* Ti diffusion along the Σ11 (113)[1-10] symmetric tilt grain boundary in fcc Al: r2SCAN (remark: this method missed its lab check; may depend on the cell's width) diffusion barrier of the Ti interstitial or interstitialcy along [1-10] 0.69 eV, diffusion barrier of the Ti interstitial or interstitialcy along [33-2] 1.51 eV